## hexagonal Fe3Sn (P6_3/mmc), zinc incorporated on the tin sublattice, 1 out of 6
hybrid DFT (HSE06) results
near-Fermi-level density of states (DOS, window half-width ≈ 0.4 eV): 0.308 states/eV per atom
spin polarization ratio near the Fermi energy: -25.41 %

## tetragonal TiV5Sn2 (P-4m2), aluminum incorporated on the tin sublattice, 1 out of 8
SG4 results
near-Fermi-level density of states (DOS, window half-width ≈ 0.4 eV): 1.401 states/eV per atom

## monoclinic Sn5Ge7 (P2), indium incorporated on the germanium sublattice (site 4 of 4), 1 out of 14
vdW-DF-cx results
near-Fermi-level density of states (DOS, window half-width ≈ 0.4 eV): 0.163 states/eV per atom

## θ-tantalum mononitride, potassium incorporated on the tantalum sublattice, 1 out of 18
r2SCAN+SOC results
near-Fermi-level density of states (DOS, window half-width ≈ 0.4 eV): 0.243 states/eV per atom

## tetragonal ScPdAg (I4mm), cobalt incorporated on the palladium sublattice, 1 out of 9
DFT-PBEsol results
near-Fermi-level density of states (DOS, window half-width ≈ 0.4 eV): 0.611 states/eV per atom
spin polarization ratio near the Fermi energy: -9.99 %
total magnetic moment per cell: 1.159 Bohr magnetons
maximum local spin moment: 1.157 Bohr magnetons

## orthorhombic Zr3AlO (Cmcm), neutral hydrogen interstitial defect, 30-atom host supercell
GAM results
near-Fermi-level density of states (DOS, window half-width ≈ 0.4 eV): 0.553 states/eV per atom

## tetragonal MoCo3Al2 (P4/mmm)
DFT (r2SCAN) results
near-Fermi-level density of states (DOS, window half-width ≈ 0.4 eV): 0.505 states/eV per atom

## HfZrTaS6 (P312)
MS-B86bl results
near-Fermi-level density of states (DOS, window half-width ≈ 0.4 eV): 0.394 states/eV per atom

## NbV4In (F-43m), neutral V-on-Nb antisite, 24-atom cell
DFT (r2SCAN) results
near-Fermi-level density of states (DOS, window half-width ≈ 0.4 eV): 1.179 states/eV per atom

## trigonal Sc3HfC2S2 (P3m1), phosphorus incorporated on the sulfur sublattice (next to 3 Hf and 3 Sc), 1 out of 8
DFT (r2SCAN) results
near-Fermi-level density of states (DOS, window half-width ≈ 0.4 eV): 0.214 states/eV per atom

## trigonal Ag2Cu3In (P3m1), magnesium incorporated on the silver sublattice (site 3 of 4), 1 out of 16
DFT-PBEsol results
near-Fermi-level density of states (DOS, window half-width ≈ 0.4 eV): 0.314 states/eV per atom

## orthorhombic ordered HfTa0.5Nb0.5Ge (Immm), zirconium incorporated on the hafnium sublattice, 1 out of 10
hybrid DFT (HSE06) results
near-Fermi-level density of states (DOS, window half-width ≈ 0.4 eV): 0.355 states/eV per atom

## TaW7As8 (Cm)
DFT-PBEsol results
near-Fermi-level density of states (DOS, window half-width ≈ 0.4 eV): 0.495 states/eV per atom
mixing energy relative to WAs and TaAs in the Pnma structure: -2.737 meV atom⁻¹

## tetragonal ordered LaPd2Ga1.5Al0.5 (P-4m2)
DFT (r2SCAN) results
near-Fermi-level density of states (DOS, window half-width ≈ 0.4 eV): 0.648 states/eV per atom

## AgZn4 (I4/mmm), neutral Ag vacancy, 25-atom cell
hybrid DFT (HSE06) results
near-Fermi-level density of states (DOS, window half-width ≈ 0.4 eV): 0.237 states/eV per atom

## famatinite Cu3SbS4, silicon incorporated on the sulfur sublattice, 1 out of 16
DFT (LDA) results
near-Fermi-level density of states (DOS, window half-width ≈ 0.4 eV): 0.319 states/eV per atom

## CaRu2BSnSi (P4mm)
DFT (LDA) results
near-Fermi-level density of states (DOS, window half-width ≈ 0.4 eV): 0.305 states/eV per atom
mixing energy relative to CaRu2BSi2 and CaRu2BSn2 in the P4/mmm structure: -34.41 meV atom⁻¹

## WRh3 (P63/mmc), Ca substituting for Rh, 1 in 18
hybrid DFT (HSE06) results
near-Fermi-level density of states (DOS, window half-width ≈ 0.4 eV): 0.477 states/eV per atom

## beta′-Mg9Si5, zinc incorporated on the magnesium sublattice (4-fold site), 1 out of 18
DFT (LDA) results
near-Fermi-level density of states (DOS, window half-width ≈ 0.4 eV): 0.131 states/eV per atom

## B2 TiRu
r2SCAN+SOC results
near-Fermi-level density of states (DOS, window half-width ≈ 0.4 eV): 0.249 states/eV per atom

## tetragonal Sc5Pt4Sn (P4/mmm)
optB88-vdW results
near-Fermi-level density of states (DOS, window half-width ≈ 0.4 eV): 0.703 states/eV per atom

## tetragonal TiMo2Al2 (P4/mbm), neutral vacant aluminum site, 30-atom host supercell
r2SCAN-L results
near-Fermi-level density of states (DOS, window half-width ≈ 0.4 eV): 0.476 states/eV per atom

## monoclinic V11Fe (C2/m), neutral vacant vanadium site (site 1 of 5), 24-atom host supercell
DFT (r2SCAN) results
near-Fermi-level density of states (DOS, window half-width ≈ 0.4 eV): 1.294 states/eV per atom

## MnCo2Ge (Fm-3m), Li substituting for Mn, 1 in 8
DFT-PBEsol results
near-Fermi-level density of states (DOS, window half-width ≈ 0.4 eV): 0.444 states/eV per atom
spin polarization ratio near the Fermi energy: 62.29 %
total magnetic moment per cell: 34.02 Bohr magnetons
maximum local spin moment: 2.924 Bohr magnetons

## tetragonal YMn2Al2C (P4/mmm), nitrogen incorporated on the carbon sublattice, 1 out of 4
DFT (r2SCAN) results
near-Fermi-level density of states (DOS, window half-width ≈ 0.4 eV): 0.472 states/eV per atom
spin polarization ratio near the Fermi energy: 1.10 %
total magnetic moment per cell: 11.19 Bohr magnetons
maximum local spin moment: 1.696 Bohr magnetons

## monoclinic ordered Co3Al1.5Ga2.5 (Pm)
DFT (r2SCAN) results
near-Fermi-level density of states (DOS, window half-width ≈ 0.4 eV): 0.683 states/eV per atom

## tetragonal YRh2Sn (P4/mmm), lead incorporated on the tin sublattice, 1 out of 8
hybrid DFT (HSE06) results
near-Fermi-level density of states (DOS, window half-width ≈ 0.4 eV): 0.472 states/eV per atom

## MgPd2Cu (C2/m), Zn substituting for Cu, 1 in 8
DFT (r2SCAN) results
remark: doubtful: the cells may differ in a second way, such as a distortion that only some of them made, so their differences needn't come from the stated change
near-Fermi-level density of states (DOS, window half-width ≈ 0.4 eV): 0.232 states/eV per atom

## Hf3AlN (Cmcm), Mo substituting for Hf (14-fold site), 1 in 18
hybrid DFT (HSE06) results
near-Fermi-level density of states (DOS, window half-width ≈ 0.4 eV): 0.364 states/eV per atom

## trigonal Ta5VCN5 (P3m1), tungsten incorporated on the vanadium sublattice, 1 out of 4
DFT-PBEsol results
near-Fermi-level density of states (DOS, window half-width ≈ 0.4 eV): 0.243 states/eV per atom

## Hf2CrRh (P4/mmm), neutral Hf vacancy, 32-atom cell
r2SCAN+rVV10 results
near-Fermi-level density of states (DOS, window half-width ≈ 0.4 eV): 0.582 states/eV per atom
spin polarization ratio near the Fermi energy: -52.56 %
total magnetic moment per cell: 11.83 Bohr magnetons
maximum local spin moment: 2.381 Bohr magnetons

## tetragonal SrRu2GeAs (I4mm), neutral interstitial strontium, 25-atom host supercell
r2SCAN+SOC results
near-Fermi-level density of states (DOS, window half-width ≈ 0.4 eV): 0.386 states/eV per atom